Task: estimate the HSE06 result for monoclinic ordered Cd0.4Zn0.6S(100) surface (C2) (13.2 Å thin film).
Answer: electron affinity 4.13 eV